{"compound": "amorphous multicomponent oxide with In, Ga and Zn cations in a mole ratio of 5:1:3", "system": "O atom (bonded to 3 In at 2.08 to 2.14 Å), quenched, defect-free, sample ID 4", "method": "r²SCAN with semicore states", "remark": "such values missed their lab check; a learned potential made the glass; the sign means little, as η is near 1", "quadrupole coupling C_Q of ¹⁷O [MHz]": -4.98}
{"compound": "gas-phase reaction Si(CH3)2(N(CH3)2)2 + Si(OH)(OSiH3)3 → Si(CH3)2(N(CH3)2)(OSi(OSiH3)3) + HN(CH3)2", "system": "second reactant: a molecular model of a lone silanol; surface modeled: silica", "method": "ωB97X-D3(BJ)", "Si-O distance (new bond in the first product) [Å]": 1.66, "Si-O Mayer bond order (new bond in the first product)": 1.07, "Hirshfeld charge on the Si at the reaction site in the first product [e]": 0.47, "H-N distance (new bond in the second product) [Å]": 1.01, "H-N Mayer bond order (new bond in the second product)": 0.98}
{"compound": "m-HfO2", "system": "selenium substitutional on oxygen, 4-coordinate O site, mean O–Hf bond length 2.20 Å, spin-only moments 0 μB (charge +4) and 1 μB (charge +3), charge +3 in a higher-lying local minimum", "method": "HISS", "remark": "it has rearranged away from the named sites; one charge is never the lowest (negative U); an unsure charge correction; this method missed its lab check", "transition level above valence band (+4/+3) [eV]": 3.23, "transition level below conduction band (+4/+3) [eV]": 3.35}
{"compound": "gaseous Ta(NMe2)⁺", "system": "quartet, cation of: (dimethylamido)tantalum", "method": "ωB97M-V//ωB97X-D3(BJ)", "remark": "the doublet is spin-contaminated, so the true gap may differ much; a ground state's spin is unsure", "electronic energy of the doublet relative to the quartet [eV]": 0.03}